rev-vdW-DF2 run on monoclinic Sn4Se3SC4N4F4 (Pm), ε_biax = -0.75% in the (001) plane finished: elastic strain energy = 0.315 meV per atom, average in-plane normal stress (+ tensile, − compressive) = -0.276 GPa
HSE06 run on orthorhombic ZnRhSi2 (Pmmn) finished: atomic volume = 14.5 Å³ per atom
PBEsol+DMFT run on tetragonal Cs2CrF2I4 (I4/mmm) finished: highest long-lived on-site d-electron moment in the paramagnetic (PM) phase = 3.274 Bohr magnetons, maximum short-time (τ = 0) d-shell moment = 3.456 Bohr magnetons
MACE-MPA-0 (machine-learned potential) run on trigonal GaPbIO6 (P312) finished: polycrystalline shear modulus in the Voigt-Reuss-Hill approximation = 40.71 GPa, aggregate Young's modulus Y (VRH) = 104.9 GPa, second-order elastic constant C11 = 180.3 GPa, second-order elastic constant C12 = 85.70 GPa, second-order elastic constant C13 = 40.88 GPa, second-order elastic constant C33 = 99.11 GPa
r2SCAN+rVV10 run on Pb2SiC (R3m), at 0.5 GPa finished: atomic volume = 21.2 Å³ per atom
r2SCAN run on monoclinic In2HfBr2I4 (C2/m), +3% biaxial strain in (100), no Poisson relaxation finished: average electron effective mass = 1.14 m0
PBEsol run on orthorhombic Sr2PdPt5Al4 (Cmmm) finished: wavenumber of the lowest-lying optical phonon at the Brillouin zone centre (negative if imaginary) = 44.34 1/cm
PBEsol run on monoclinic CsTaAs2O8 (C2/m) finished: E_form = -1.90 eV atom⁻¹
PBEsol run on monoclinic FeAuBi4 (P2/m) finished: first-shell ⟨d⟩ at the Bi site = 2.788 Å
r2SCAN+rVV10 run on monoclinic Sn3TiSSe7 (Cm) finished: polycrystalline shear modulus in the Voigt-Reuss-Hill approximation = 18.69 GPa, aggregate Young's modulus Y (VRH) = 46.63 GPa, Poisson's ratio νH in the Hill approximation = 0.248
WC run on TiIrCu4 (F-43m) finished: electronic density of states near the Fermi level (within about 0.2 eV) = 0.795 states/eV per atom
PBEsol+DMFT run on tetragonal Mn2AlPt (P4/mmm) (remark: not the ground state) finished: calculated band gap Eg = 0.00 eV
HSE06 run on monoclinic MoIrNi (P21/m) finished: calculated band gap Eg = 0.00 eV
MACE-MPA-0 (machine-learned potential) run on orthorhombic TaWMo4RuIr (Pmm2) finished: atomic volume = 15.6 Å³ per atom
SOGGA run on Hf4Ag3PdCu4 (Cmmm) finished: electronic density of states near the Fermi level (within about 0.4 eV) = 0.449 states/eV per atom
HSE06 run on Cu2ZnSnS4 (I-42m) finished: calculated band gap Eg = 1.16 eV
PBEsol run on cubic Ba2SrRhSe6 (Fm-3m) finished: calculated band gap Eg = 0.00 eV
rev-vdW-DF2 run on AgTaI6 (C2/m) finished: atomic volume = 36.3 Å³ per atom
TASK run on BaSrSnS4 (I4mm) finished: average electron effective mass = 0.53 m0
PBEsol run on La12Pb3Al (P4/mmm) finished: E_form = -0.37 eV atom⁻¹
MACE-MPA-0+D3(BJ) (machine-learned potential) run on rhombohedral LaAgSeTe (R-3m) (remark: without LO-TO splitting) finished: highest Γ-point phonon frequency = 173 1/cm
evGW0@PBEsol run on Hf2ZrSnS8 (P1) finished: calculated band gap Eg = 1.20 eV
mBEEF run on monoclinic CrWNi10 (Cm) finished: electronic density of states near the Fermi level (within about 0.4 eV) = 1.005 states/eV per atom, spin polarization near the Fermi level = -29.17 %, maximum site-projected spin moment = 2.195 Bohr magnetons
rev-vdW-DF2 run on monoclinic WMo2S2Se4 (Cm) finished: atomic volume = 19.7 Å³ per atom